First-principles data

1. free pair of neutral nitrogen and osmium atoms, lowest-energy electronic solution found, vs. two non-interacting atoms: scalar-relativistic LDA (remark: not checked against measurements) interaction energy (0.2 Å apart) 8341.1 eV, interaction energy (0.25 Å apart) 5111.2 eV, interaction energy (0.3 Å apart) 3325.7 eV, interaction energy (0.35 Å apart) 2226.6 eV, interaction energy (0.4 Å apart) 1533.8 eV, interaction energy (0.45 Å apart) 1088.0 eV
2. free pair of neutral molybdenum atoms, lowest-energy electronic solution found, vs. two non-interacting atoms: scalar-relativistic PBE0 (remark: not checked against measurements) interaction energy (1.3 Å apart) 33.41 eV, interaction energy (1.4 Å apart) 17.33 eV, interaction energy (1.5 Å apart) 7.834 eV, interaction energy (1.6 Å apart) 2.494 eV, interaction energy (1.8 Å apart) -1.575 eV, interaction energy (2 Å apart) -2.301 eV